Simulation summary

We ran hybrid DFT (HSE06) on N on O's site next to interstitial Cu in monoclinic HfO2 (space group P21/c) (charge +1, spin 1/2, on the O site with 3 Hf at a mean 2.08 Å, about C1 symmetry, nucleus: Hf with 6 O at 2.05 to 2.23 Å and 1 N at 2.14 Å, 2.9 Å from the atom with the most spin) (remark: hardly checked against measurements for such a metal; the isotropic part lacks core polarization) and found that its smallest-magnitude principal value of the ¹⁷⁷Hf hyperfine tensor is -5.54 MHz, its ¹⁷⁷Hf HFC principal value Aii (second largest in magnitude) is -5.83 MHz and its principal component of A(¹⁷⁷Hf) with the largest absolute value is -6.13 MHz.